- SrGa<sub>2</sub>Al<sub>2</sub> [Imm2], neutral native gallium interstitial (Ga<sub>i</sub>), 25-atom host supercell: DFT-PBEsol largest host-atom relaxation distance 1.143 Å
- Ge3Si3N8 [R3], neutral N interstitial, 28-atom cell: DFT-PBEsol largest host-atom relaxation distance 0.692 Å
- B<sub>2</sub>NAs [P-4m2], neutral boron vacancy (V<sub>B</sub>), 32-atom host supercell: DFT-PBE largest host-atom relaxation distance 0.362 Å
- PbCdTe2 [R-3m], neutral Pb interstitial, 28-atom cell: DFT-PBEsol largest host-atom relaxation distance 2.758 Å